{"compound": "Sn2Ge2SSe3", "space_group": "Pm", "system": "+2% (001) biaxial strain", "method": "MS1", "calculated energy band gap [eV]": 1.0}
{"compound": "Zn4SSe2Te", "space_group": "P-4m2", "method": "DFT-HSE06", "calculated energy band gap [eV]": 2.1}
{"compound": "SnSH2", "space_group": "Cm", "method": "r2SCANh", "calculated energy band gap [eV]": 2.6}
{"compound": "Mg4STe2Se", "space_group": "Pm", "method": "DFT-r2SCAN", "calculated energy band gap [eV]": 2.2}
{"compound": "MgNi2Ga", "space_group": "P4/mmm", "method": "TM", "calculated energy band gap [eV]": 0.0}
{"compound": "CaIrGaAl", "space_group": "R3m", "method": "DFT-HSE06", "calculated energy band gap [eV]": 0.0}
{"compound": "Zr4Ta4Ag3Au", "space_group": "I4mm", "method": "DFT-HSE06", "calculated energy band gap [eV]": 0.0}
{"compound": "Ga3In2As4Sb", "space_group": "R3m", "method": "HISS", "calculated energy band gap [eV]": 0.0}
{"compound": "TiCo2Ge", "space_group": "Fm-3m", "method": "DFT-r2SCAN", "calculated energy band gap [eV]": 0.0}
{"compound": "Ba3CaFe2O9", "space_group": "P-3m1", "method": "DFT-PBEsol", "remark": "not the ground state", "calculated energy band gap [eV]": 0.3}
{"compound": "Y2ZnAl6", "space_group": "C2/m", "method": "HISS", "calculated energy band gap [eV]": 0.0}
{"compound": "In2AuAg", "space_group": "Fm-3m", "system": "at the lattice parameters of Mg2AuAg", "method": "DFT-r2SCAN", "calculated energy band gap [eV]": 0.0}